Computed values

HSE06@PBE gives a 2D form of BiInSeTe₂ (remark: doubtful) an electron affinity of 4.6 eV.
DFT-PBE gives a sheet of Sn2SSe (on the lattice of Ge2SSe) an electron affinity of 3.3 eV.
HSE06@PBE gives a 2D form of SbInSe₂Te (remark: doubtful) an electron affinity of 4.7 eV.
HSE06@PBE gives a sheet of PbO (on the lattice of SnO) an electron affinity of 2.3 eV.
DFT-PBEsol gives a 2D form of Hf₂TiSnS₈ (in-plane uniaxial ε = +0.5%, ⊥ shortest lattice translation) an electron affinity of 5.7 eV.
DFT-HSE06 predicts that a 2D form of WS₂ has an electron affinity of 3.6 eV.
LAK predicts that a 2D form of Sb₂STe₂ (biaxially strained in plane by +2.25%) (remark: doubtful: the k-points may have missed a band edge, or a crossing of bands) has an electron affinity of 5.3 eV.
MS2 gives a 2D form of SnO an electron affinity of 2.5 eV.